Simulation summary

KLaZrTiO6 (space group I-4), -1.5% biaxial strain in the (001) plane by LDA => computed band gap 2.71 eV
InAlO3 (space group R3m), -0.8% uniaxial strain along [0001] by HSE06@PBE => computed band gap 3.63 eV
Co3Pt2Si10 (space group I4/mmm), on the lattice of Co3Ni2Si10 by SCAN => computed band gap 0.00 eV
ZrTiPd2Sn2 (space group P-4m2), at 6 GPa by HSE => computed band gap 0.79 eV
GeZr2O6 (space group I4/mmm), on the lattice of NbZr2O6 by GGA-PBEsol => computed band gap 0.00 eV
HfTi3O8 (space group Cmmm), +0.75% uniaxial strain along [010] by revPBE => computed band gap 2.08 eV
K2Te (space group P63/mmc) by HSE06@PBE => computed band gap 2.55 eV
NbMo (space group R-3m) by RPBE => computed band gap 0.00 eV